DFT results

Task: estimate the r2SCAN-D4//ωB97X-D3(BJ) result for the reactant complex of the gas-phase ligand exchange CuCl + SiH2I2 → CuI + SiH2ClI (singlet) (remark: not checked against measurements).
Answer: enthalpy at 298 K relative to the separated reactants -124.4 kJ/mol

Q: What does HSE give for a titanium–fluorine defect pair (Ti_Hf–F_i) in monoclinic hafnium dioxide [P2_1/c, #14] (ground-state structure at each charge state q) (remark: the pair may not be bound; the supercell may bias an open shell's anisotropy; not checked against measurements)?
A: The lowest principal value of the elastic dipole (positive if it expands the crystal) (charge -3, Fermi level at the valence band top) is 2.9 eV, the middle principal value of the elastic dipole (positive if it expands the crystal) (charge -3, Fermi level at the valence band top) is 5.5 eV and the highest principal value of the elastic dipole (positive if it expands the crystal) (charge -3, Fermi level at the valence band top) is 14.4 eV.

Q: What does TASK on r2SCAN geometries give for Sb-doped SiGe (F-43m, 7.3×10²⁰ cm⁻³, 3.12% of Si sites substituted) (non-SOC calculation, ordered alloy host at its undoped r2SCAN lattice constants, periodic neutral impurity array) (remark: not checked against measurements)?
A: The dopant scattering potential for electrons (rms matrix element times cell volume, between states 0.57 Å⁻¹ apart and 0.04 eV from the band edge) is 12 eV Å³.

Q: What does r2SCAN+rVV10 give for HfO2:Mg (3.12 cat%) in the monoclinic P21/c phase with compensating V_O on 1.56% of sites (coherent with the (001) plane of the polar phase at +1% biaxial strain, in its own most stable orientation, one SQS supercell (Hf31MgO63))?
A: The mean Bader charge of Mg is 1.77 e, the mean Bader charge of Hf is 2.72 e and the mean Bader charge of O is -1.37 e.

Task: estimate the r²SCAN result for manganese at an interstitial site in IGZO (ZnInGaO4) [R3m, #160] (remark: a lower state may be missing; the guest may have taken a host atom's site).
Answer: unpaired electrons (charge +4) 3, unpaired electrons (charge +3) 4, local moment on the Mn atom (charge +4, in its PAW sphere) 2.78 μB and local moment on the Mn atom (charge +3, in its PAW sphere) 3.63 μB

Q: What does harmonic transition-state theory on rev-vdW-DF2 give for the reaction Ru(EtCp)* → Ru(cyclo[C(CHCH3)CHCHCHCH])* + H* on Ru(10-11) (remark: this method missed its lab check on barriers)?
A: The log10 of the forward rate constant in s⁻¹ (200 °C) is 7.8, the log10 of the forward rate constant in s⁻¹ (300 °C) is 8.7, the log10 of the forward rate constant in s⁻¹ (400 °C) is 9.3 and the log10 of the backward rate constant in s⁻¹ (300 °C, per site at unit coverages) is 3.8.

Task: estimate the LAK on r2SCAN geometries result for an H atom (of a hydroxyl; nearest O at 0.993 and 1.68 Å; its O has In at 2.15 Å (which has 6 O), In at 2.18 Å (6 O), In at 2.54 Å (6 O)) at interstitial H (charge +1; as a hydroxyl; nearest metals In at 2.6 Å, Zn at 2.6 Å, In at 2.7 Å, In at 2.9 Å and In at 3.0 Å) in a-InZnO (In:Zn = 1:1) (remark: such values missed their lab check, which had only other elements; a learned potential made the glass; includes a lasting rearrangement of the glass).
Answer: quadrupole coupling C_Q of ²H 0.206 MHz and field-gradient asymmetry η 0.06

Q: What does PBEsol Born charges give for the cell's unreacted Ge-H bonds (9, held in place) around the step GeH4(g) → GeH3* + H* (at two bonded surface atoms (bare Ge and bare Ge)) on otherwise H-terminated Ge(110) (supercell cross-section 1.4 nm²) (remark: not checked against measurements; rough, from few k-points)?
A: The summed infrared intensity of their stretches (before the step, field normal to the surface) is 135 km/mol.